First-principles data

With r²SCAN, we obtain for LaRu2SiAs [I4mm, #107] (P = 2 GPa) (remark: without LO-TO splitting) a highest-frequency Γ mode without LO–TO splitting of 378 1/cm.

With PBEsol, we obtain for LaY2HfO [P4/mmm, #123] (remark: without LO-TO splitting) a highest-frequency Γ mode without LO–TO splitting of 363 1/cm.